Simulation summary

Task: estimate the r2SCAN on HSE06 geometries result for the vacancy-yttrium pair (VAl–YAl) in α-Al2O3 (charge 0, spin 1/2, about C1 symmetry, nucleus: Al with 6 O at 1.86 to 1.97 Å, part of the defect, 3.64 Å from the atom with the most spin) (remark: a lower, rearranged state exists; the isotropic part lacks core polarization).
Answer: ²⁷Al isotropic hyperfine coupling constant -0.86 MHz and ²⁷Al anisotropic hyperfine constant b (A∥ = a + 2b) 0.34 MHz

Q: What does r2SCAN on HSE06 geometries give for the vacancy-boron pair (VAl–BAl) in Al1 N1 (charge -1, spin 1, about C1 symmetry, nucleus: Al with 4 N at 1.87 to 1.95 Å, 1.95 Å from the atom with the most spin) (remark: the isotropic part lacks core polarization)?
A: The ²⁷Al isotropic hyperfine coupling constant is -12.8 MHz and the ²⁷Al anisotropic hyperfine constant b (A∥ = a + 2b) is 0.35 MHz.